Simulation summary

## perovskite SrZrO3 with 2 Ta for Zr and 1 Sr vacancy in 8 formula units, lowest arrangement found, stress-free, space group P1
r²SCAN+rVV10 results
remark: not checked against measurements
mean bond length of Sr: 2.699 Å
shortest bond of Sr: 2.500 Å
effective coordination number of Sr: 8.8
largest displacement of Sr from its ideal site: 0.17 Å
mean bond length of Zr: 2.089 Å
shortest bond of Zr: 2.036 Å

## SrTiO₃ in the perovskite structure with 1 Na and 1 Ta substituting for Sr and Ti, respectively, per 8 f.u., stress-free monoclinic Cm structure, one SQS configuration
r²SCAN+rVV10 results
remark: not checked against measurements
mean bond length of Sr: 2.723 Å
shortest bond of Sr: 2.565 Å
effective coordination number of Sr: 11.2
largest displacement of Sr from its ideal site: 0.13 Å
mean bond length of Na: 2.718 Å
shortest bond of Na: 2.457 Å

## perovskite SrHfO₃ with 1 In and 1 Nb both substituting for Hf per 8 formula units, lowest-energy config. found, stress = 0, SG P-1
r²SCAN+rVV10 results
remark: not checked against measurements
mean bond length of Sr: 2.684 Å
shortest bond of Sr: 2.471 Å
effective coordination number of Sr: 8.2
largest displacement of Sr from its ideal site: 0.22 Å
mean bond length of Hf: 2.076 Å
shortest bond of Hf: 2.040 Å